First-principles data

r²SCAN gives a Pb atom occupying a Ga lattice site in orthorhombic Co₅Ni₂Ga (Amm2) (1-in-4 replacement) (remark: doubtful) a net spin moment of the cell of 39.05 μB.
PBEsol+SOC gives C substituting for O (site 3 of 4) in TaVO5 (Pnma) (1 in 20) a net spin moment of the cell of 2.001 μB and a largest orbital moment on one atom, in size of 0.007 μB.
r²SCAN gives the neutral Ti vacancy in trigonal Zr₂TiS₆ (P3̄m1) (supercell of 36 atoms) (remark: doubtful: the moment doesn't fit the electron count, so bands are partly filled on this k-mesh) a net spin moment of the cell of 0.667 μB and a largest spin moment on one atom of 0.127 μB.
r²SCAN gives a F atom occupying an O lattice site in monoclinic Ba₂Mn₂As₂O (C2/m) (1-in-4 replacement) (remark: doubtful) a net spin moment of the cell of 0.001 μB and a largest spin moment on one atom of 3.998 μB.